{"compound": "cubic V-Re-Os compound V2ReOs", "space_group": "Fm-3m", "system": "(211) surface", "method": "DFT-r2SCAN", "work function [eV]": 4.22}
{"compound": "trigonal gold gallium sulfide (AuGaS2)", "space_group": "P3m1", "method": "HSE06 with spin-orbit coupling", "calculated electronic band gap [eV]": 1.06}